| compound | symmetry | system | theory | result |
|---|---|---|---|---|
| Cu8Ru | I4/mmm | - | GFN1-xTB (tight binding) | second-order elastic constant C44 36.51 GPa; Voigt-Reuss-Hill Poisson ratio ν_VRH 0.380; polycrystalline P-wave velocity 3.616 km s⁻¹; transverse acoustic velocity vT in polycrystalline form 1.589 km s⁻¹; Debye temperature from elastic wave velocities 221.8 K |
| ordered Mg0.25Hg0.75Se0.75Te0.25 | P3m1 | - | PET-OMAD-S+D3(BJ) (machine-learned potential) | second-order elastic constant C44 9.89 GPa; Voigt-Reuss-Hill Poisson ratio ν_VRH 0.402; polycrystalline P-wave velocity 2.986 km s⁻¹; transverse acoustic velocity vT in polycrystalline form 1.210 km s⁻¹; Debye temperature from elastic wave velocities 133.5 K |
| TiAgCuAl | F-43m | on the lattice of ScAgCuAl | r2SCAN meta-GGA | second-order elastic constant C44 61.55 GPa; Voigt-Reuss-Hill Poisson ratio ν_VRH 0.352 |
| cubic AgTaO3 | - | - | r2SCAN meta-GGA | second-order elastic constant C44 68.34 GPa; Voigt-Reuss-Hill Poisson ratio ν_VRH 0.306; polycrystalline P-wave velocity 6.354 km s⁻¹; transverse acoustic velocity vT in polycrystalline form 3.360 km s⁻¹; Debye temperature from elastic wave velocities 482.4 K |
| ordered HfGa0.5Al1.5 | R-3m | - | PET-MAD-S 1.6 (machine-learned potential) | second-order elastic constant C44 92.19 GPa; Voigt-Reuss-Hill Poisson ratio ν_VRH 0.194; polycrystalline P-wave velocity 5.363 km s⁻¹; transverse acoustic velocity vT in polycrystalline form 3.305 km s⁻¹; Debye temperature from elastic wave velocities 424.1 K |
| Co4PtAl5 | P4/mmm | - | SevenNet-l3i5 (machine-learned potential) | second-order elastic constant C44 88.05 GPa; Voigt-Reuss-Hill Poisson ratio ν_VRH 0.341; polycrystalline P-wave velocity 5.935 km s⁻¹; transverse acoustic velocity vT in polycrystalline form 2.916 km s⁻¹; Debye temperature from elastic wave velocities 423.6 K |
| RhCo3O | Pm-3m | - | DFT (PBEsol) | second-order elastic constant C44 81.96 GPa; largest local spin magnetic moment μ_spin 1.566 μB; Voigt-Reuss-Hill Poisson ratio ν_VRH 0.326; polycrystalline P-wave velocity 6.094 km s⁻¹; transverse acoustic velocity vT in polycrystalline form 3.095 km s⁻¹; Debye temperature from elastic wave velocities 470.1 K |
| Fe3Al2Ga | P-3m1 | - | PET-OMat-S (machine-learned potential) | second-order elastic constant C44 60.88 GPa; Voigt-Reuss-Hill Poisson ratio ν_VRH 0.315; polycrystalline P-wave velocity 6.226 km s⁻¹; transverse acoustic velocity vT in polycrystalline form 3.235 km s⁻¹; Debye temperature from elastic wave velocities 471.4 K |